Task: estimate the DFT (PBEsol) result for a nanosheet of Al<sub>2</sub>ZnSe<sub>4</sub> (in the unit cell of ZnAl<sub>2</sub>S<sub>4</sub>) (remark: without LO-TO splitting).
Answer: maximum zone-center phonon frequency (no LO-TO splitting) 490 1/cm